First-principles data

PET-MAD-S 1.6 (machine-learned potential) gives CaCd2ZnSe4 (R3m) a formation energy from the elements of -1.05 eV atom⁻¹.
PBEsol+D3(BJ) gives NaMgAs (P-6m2) a formation energy from the elements of -0.39 eV atom⁻¹.
r2SCAN gives AsNO (I212121) a cell volume per atom of 14.9 Å^3/atom.
r2SCAN predicts that AlSnO3 (P-31m) has a calculated density of 4.659 g/cm^3, a mean nearest-neighbour (NN) spacing of 1.912 Å, a length of lattice vector a of 4.969 Å, a unit cell dimension c of 6.459 Å and a ⟨d_NN⟩ (Sn site, 3-fold coordination) of 1.973 Å.